Computed values

Calculations on the band of the bend of OH bonded to La and Si (mixed with the Si-O stretch of OH bonded to La and Si; the 3rd highest in wavenumber of 3 such; one mode per cell) at the reacting site before the step La-O-H* + Hf(NMe2)4 → La-O-Hf(NMe2)3* + HNMe2 (earlier: LaCp3 binds at O-H and loses Cp as CpH, then H2O replaces the grafted group's Cp with OH, releasing CpH (twice)) on α-cristobalite SiO2(101) with 4.9 single silanols per nm² (1.6 nm² cell) with r2SCAN+rVV10 (remark: such values missed their lab check in r2SCAN+rVV10; other bonds also changed, which the equation doesn't show) yield a harmonic wavenumber of 936 cm-1.